First-principles data

compound; symmetry; case; theory; remark; result
germanium replacing one molybdenum atom 0.1 Å below the tetragonal MoSi2(110) surface terminated by molybdenum and silicon; -; -; rev-vdW-DF2; this method missed its lab check on pure metals; "reaction energy ΔE for host + Ge(s) → Ge-substituted host + Mo(s) 1.47 eV; impurity segregation energy, E(this site) − E(same site type 4.6 Å deep) -3.33 eV"
GaN(0001) surface with 3/4 ML OH and 1/4 ML H2O atop the surface Ga atoms; -; etch step *Ga + *OH + HF(g) → *Ga-F + H2O(g) (HF turning OH into H2O), 1.05 nm^2 surface supercell; r²SCAN+rVV10; "the polar slab has an unscreened field; the surface is metastable, as it has a lower form"; Ga-F distance in the product between the atoms that were meant to bond 3.45 Å
reaction RuCp(CO)2* → RuCp(CO)* + CO* on Ru(10-11); -; -; optB88-vdW//rev-vdW-DF2; the same calculation in rev-vdW-DF2 missed its lab check; Ea from the adsorbed reactant 0.16 eV
Ir; Fm-3m; interstitial O; LAK + defect scattering theory; -; dρ_0/dc (c → 0) 4.36 μΩ cm per at.%
α-quartz silicon(IV) oxide; P3221, trigonal; defect pair of a P-for-Si substitution and an O self-interstitial (P_Si–O_i), charge -1, atom: Si with 5 O at 1.67 to 1.84 Å and 1 P at 2.61 Å, 1.8 Å from the defect; PBEsol ΔSCF on r²SCAN geometries; "such values missed their lab check; the frozen core may make Si's shifts 10 to 20% too large"; Si 2p core-level binding energy shift from the defect-free crystal -1.49 eV
rhombohedral barium metatitanate; -; Sr-for-Ti substitution (Sr_Ti); DD-RSH-CAM; may be too deep; "0–0 transition energy for electron capture starting from charge state -1 3.88 eV; lattice reorganization energy λ (e⁻ capture, initial q = -1) 1.38 eV; average vibrational quantum for electron capture by a centre of charge -1 53 meV; lower bound on the HR factor for electron capture at charge -1 26.3; classical barrier height Eb for radiationless electron capture at defect charge -1 1.12 eV; emission peak energy for radiative electron capture in charge state -1 2.49 eV"
the aqueous cleavage of the Si-O bond of Si(OSiH3)F2-OSiH3 (a cluster model of SiO2) by water (helped by H3PO4); -; 3 further explicit waters, etchant at 1 mol/L, associative path; r²SCAN-D4/SMD//B3LYP-D4; "this method missed its lab check; in ωB97M-V/SMD it lies below a neighboring minimum, so is no barrier from that side"; "relative Gibbs energy of TS2 (hydrogen transfer, 25 °C, separated reactants as zero) 31.8 kJ/mol; ΔG(TS3, H transfer) vs. separated reactants at 25 °C 34.2 kJ/mol; Gibbs free energy of the fourth transition state (Si-O bond cleavage) relative to the separated reactants at 25 °C 50.3 kJ/mol"
adsorbed Ru cluster of size n = 4 on Rh(111); -; putative global minimum, unreacted with the surface; RPBE; the same calculation in r2SCAN+rVV10 missed its lab check; "binding energy per atom relative to isolated adatoms (positive = bound) 0.77 eV; energy required to detach a single atom from the cluster onto the bare surface as an isolated adatom 1.27 eV; formation energy per atom relative to the bulk metal 1.23 eV; average energy per atom needed to remove all atoms of the cluster from the surface to vacuum as free atoms 4.75 eV; dissociation energy into adsorbed 2-atom and 2-atom clusters 1.63 eV"
N dangling bond (backed by three Ga) near the interface of Al₂O₃ on GaN(0001); -; 1.0 Å into the GaN from interface 2, the N face, (000-1), of GaN against Al2O3, total charge 0, reaction: N• + H2 → N-H + H; HISS; "one path at one site in one model; the start is hardly a minimum; not checked against measurements"; EIS − E(DB⁰) − E(H2, gas) 0.50 eV
an isolated pair of neutral Ti and Ru atoms; -; lowest electronic state found, relative to the separate atoms; scalar-relativistic ωB97M-V; not checked against measurements; "pair potential V(r) at r = 0.25 Å 9977.2 eV; pair potential V(r) at r = 0.3 Å 6636.4 eV; pair potential V(r) at r = 0.35 Å 4438.5 eV; pair potential V(r) at r = 0.4 Å 3091.0 eV; pair potential V(r) at r = 0.45 Å 2222.6 eV; pair potential V(r) at r = 0.5 Å 1634.6 eV"
hexagonal Ti (titanium); P63/mmc, hexagonal; random distribution of interstitial oxygen, concentration of 3.1 per 100 host sites; LDA on PBEsol geometries; -; N(EF) 0.95 states/(eV atom)
gas-phase ion-pair formation e⁻ + GaMe2(SH) → GaMe(SH)⁺ + CH3⁻ + e⁻; -; -; CCSD(T)//ωB97X-D3(BJ); not checked against measurements; thermochemical threshold at 0 K 9.80 eV